DFT results

Crystal; Symmetry; Method; Result
Cu2ZnGeS3Te; Cm; SevenNet-l3i5+D3(BJ) (machine-learned potential); "arithmetic mean of the Voigt and Reuss shear moduli 21.25 GPa; Young's modulus (Voigt–Reuss–Hill average) 57.88 GPa; Voigt-Reuss-Hill Poisson ratio ν_VRH 0.362; longitudinal sound speed in the polycrystalline material 4.410 km s⁻¹; polycrystalline transverse sound velocity 2.052 km s⁻¹; Debye temperature from elastic wave velocities 253.0 K"
Ag2 Br4 Co1; I4̄2m, No. 121; DFT-PBEsol; total magnetic moment per atom 0.43 μ_B/atom